| formula | space group | system | method | remark | result |
|---|---|---|---|---|---|
| orthorhombic CuGeO<sub>3</sub> | - | -1.5% strain applied along the [010] axis | HSE06+D3(BJ) | not the ground state | max. atomic spin moment m<sub>s</sub> 0.774 Bohr magnetons; energy relative to the unstrained structure 2.834 meV per atom; σ<sub>uniaxial</sub> (tensile > 0) -5.148 GPa |
| LaSc3 | P-6m2 | - | rev-vdW-DF2 | doubtful: it includes the strain energy of another functional's geometry | ΔE<sub>f</sub> 0.1 eV/atom |
| HfTaCSb | P6<sub>3</sub>mc | - | r²SCAN | - | density 12.40 g/cm^3; mean nearest-neighbor separation 2.409 Å; unit-cell parameter a 3.422 Å; lattice parameter c 13.03 Å; ⟨d<sub>NN</sub>⟩ (Ta site, 3-fold coordination) 2.246 Å |
| Fr2MoCuI6 | Fm-3m | at 1 GPa | WC | not the ground state | magnetization M 0.3 Bohr magnetons per atom |
| Ti2ZnSn | P4/mmm | on the lattice of Ti2ZnAl | r²SCAN | - | intrinsic resistivity at 300 K 24 micro-ohm cm |
| TiGe | Cmcm | in the unit cell of ZrGe | r²SCAN | - | lowest zone-center optical phonon frequency (negative if imaginary) 61.44 cm⁻¹ |
| Ca<sub>6</sub>ZrSe<sub>8</sub> | Fm-3m | -0.75% (001) biaxial strain | DD-r²SCANH | - | computed band-gap energy 3.1 eV |
| SrAg<sub>2</sub>GaZn | Imm2 | - | GGA-PBEsol | without LO-TO splitting | ω<sub>max</sub>(Γ) 197 cm⁻¹ |